HSE06 hybrid DFT predicts that Be2CuAlTe4 [I-42m] has a calculated direct gap Eg,dir of 2.490 eV.
HSE06 hybrid DFT gives PbO2 [I4_1/amd] (remark: doubtful) a calculated direct gap Eg,dir of 1.565 eV.
HSE06 hybrid DFT gives MgHgBeS3 [Imm2] a calculated direct gap Eg,dir of 2.570 eV.
DFT (PBEsol) predicts that GaScIn2N4 [Cm] (-2% equibiaxial strain in (100)) has a calculated direct gap Eg,dir of 1.681 eV.